{"formula": "amorphous In-Zn oxide (In:Zn = 1:3)", "case": "O vacancy holding one H (charge -1; with two electrons trapped on metals)", "xc": "r2SCAN", "remark": "not checked against measurements; a learned potential made the glass; with the core hole its sign may differ; most sites may ionize in a larger cell; some sites aren't minima in HSE06; some sites include a lasting rearrangement of the glass; most sites are probably less stable than at charge +1", "1σ dispersion of the initial-state O 1s binding energy shift among 27 sites, averaged per site over O within 4 Å of the defect, relative to the same atoms without the defect [eV]": 0.06}
{"formula": "amorphous In-Zn oxide (In:Zn = 2:1)", "case": "interstitial H (charge -1; with two electrons trapped on metals)", "xc": "r2SCAN", "remark": "not checked against measurements; a learned potential made the glass; with the core hole its sign may differ; most sites may ionize in a larger cell; some sites aren't minima in HSE06; most sites include a lasting rearrangement of the glass; most sites are probably less stable than at charge +1", "site-to-site 1σ variation in the initial-state O 1s CLS for 33 sites, each an average over O within 4 Å of the defect other than hydroxyl O, relative to the same atoms without the defect [eV]": 0.12}